{"formula": "Ir(CH₂CHCH₂)(CO)₃* → Ir(CH₂CCH₂)(CO)₃* + H* on Ir(211) with 5.5 × 10¹⁴ H atoms/cm² present beforehand", "case": "A = 1.82 nm²", "xc": "rev-vdW-DF2", "remark": "this method missed its lab check on clean surfaces' barriers; an adsorbed state may be short-lived; it may split as it lands", "intrinsic activation energy of the surface step, from the adsorbed reactant [eV]": 0.25}
{"formula": "N₂O* → NO* + N* on Ru(0001) precovered with 9.8 CO/nm²", "case": "A = 1.02 nm²", "xc": "rev-vdW-DF2", "remark": "this method missed its lab check on clean surfaces' barriers; the barrier may be too high, as the path starts above the reactants' lowest state", "intrinsic activation energy of the surface step, from the adsorbed reactant [eV]": 0.24, "reverse barrier height, E_b,rev, from products at infinite separation on the surface [eV]": 1.91, "transition-state energy referenced to the vapour-phase reactant [eV]": -0.58, "transition-state destabilization relative to the clean surface, both energies referenced to the gas (positive = less stable) [eV]": 0.59}
{"formula": "reaction Co(CH₂CHCH₂)(CO)₃* → Co(CO)₃* + CH₂CHCH₂* on the Co/Si termination of CoSi(100) precovered by H at 15.4 per nm²", "case": "A = 1.56 nm²", "xc": "RPBE//rev-vdW-DF2", "remark": "an adsorbed state may be short-lived; DFT didn't follow the whole path; the reactant is unbound in this method, so this means little", "intrinsic activation energy of the surface step, from the adsorbed reactant [eV]": 0.67}
{"formula": "reaction Ru(C6H6)(chd)* → Ru(cyclo[CCHCHCHCHCH])(chd)* + H* on Al-terminated RuAl(100) precovered with 4.3 C2H5 per nm²", "case": "1.61 nm² cell, chd: 1,3-cyclohexadiene", "xc": "optB88-vdW//rev-vdW-DF2", "remark": "the same calculation in rev-vdW-DF2 missed its lab check on clean surfaces' barriers; the barrier may be too high, as the path starts above the reactants' lowest state; the barrier may be too low, as DFT didn't follow the whole path", "intrinsic activation energy of the surface step, from the adsorbed reactant [eV]": 1.65, "transition-state energy referenced to the vapour-phase reactant [eV]": 0.91, "transition-state destabilization relative to the clean surface, both energies referenced to the gas (positive = less stable) [eV]": 0.99}
{"formula": "surface Ni(CO)₄ splitting into Ni(CO)₃ and CO, all adsorbed, on Al/Ni-terminated NiAl(110) precovered with 4.3 CO per nm²", "case": "A = 0.94 nm²", "xc": "rev-vdW-DF2", "remark": "this method missed its lab check on clean surfaces' barriers; an adsorbed state may be short-lived; it may split as it lands", "intrinsic activation energy of the surface step, from the adsorbed reactant [eV]": 0.00}
{"formula": "elementary step SiH₃Br* → SiH₂Br* + H* on the Si-terminated ZrSi₂(021) surface, axes c < a < b", "xc": "rev-vdW-DF2", "remark": "this method missed its lab check", "intrinsic activation energy of the surface step, from the adsorbed reactant [eV]": 0.19, "transition-state energy referenced to the vapour-phase reactant [eV]": -0.34}
{"formula": "decomposition of surface-bound CH₃CH₂I to surface-bound CH₃CHI and H on Rh(111) with 6.0 coadsorbed Cl atoms per nm²", "case": "A = 1.01 nm²", "xc": "r2SCAN+rVV10//rev-vdW-DF2", "remark": "the same calculation in rev-vdW-DF2 missed its lab check on clean surfaces' barriers; the slab's lower magnetic state isn't used", "intrinsic activation energy of the surface step, from the adsorbed reactant [eV]": 0.97, "reverse barrier height, E_b,rev, from products at infinite separation on the surface [eV]": 0.73}
{"formula": "decomposition of surface-bound MoF₆ to surface-bound MoF₅ and F on Mo(321) with 10.8 coadsorbed O atoms per nm²", "case": "A = 1.11 nm²", "xc": "r2SCAN+rVV10//rev-vdW-DF2", "remark": "the same calculation in rev-vdW-DF2 missed its lab check on clean surfaces' barriers; the layer rearranges into a higher form than its reference, and a lower one may exist; it may split as it lands; further bonds break past the saddle", "intrinsic activation energy of the surface step, from the adsorbed reactant [eV]": 0.28}
{"formula": "reaction Hf(NH3)Cp2Cl* → Hf(HCl)(NH2)Cp2* on Hf/N-terminated HfN(100)", "xc": "rev-vdW-DF2", "remark": "this method missed its lab check; only an estimate, as no saddle converged; a reactant or product has no intact minimum", "intrinsic activation energy of the surface step, from the adsorbed reactant [eV]": 2.17}
{"formula": "reaction Si3H8* → SiH3SiH2* + SiH3* on Ru/Si-terminated CsCl-type RuSi(110) precovered with 6.2 CO per nm²", "case": "A = 0.97 nm²", "xc": "optB88-vdW//rev-vdW-DF2", "remark": "the same calculation in rev-vdW-DF2 missed its lab check on clean surfaces' barriers; it may split as it lands; the barrier may be too high, as the path starts above the reactants' lowest state; the saddle has no imaginary mode on a rigid slab; the surface itself rearranges", "intrinsic activation energy of the surface step, from the adsorbed reactant [eV]": 0.99}
{"formula": "reaction Al(CH3CH(CH2)CH3)Cl* → Al(CH3CH(CH2)CH3)* + Cl* on Al/Cu-terminated θ-CuAl2(101)", "xc": "RPBE//rev-vdW-DF2", "intrinsic activation energy of the surface step, from the adsorbed reactant [eV]": 0.34}
{"formula": "the reaction CH3NH* → CH3N* + H* on Al-terminated D023-ZrAl3(110)", "xc": "optB88-vdW//rev-vdW-DF2", "remark": "the same calculation in rev-vdW-DF2 missed its lab check", "intrinsic activation energy of the surface step, from the adsorbed reactant [eV]": 1.36}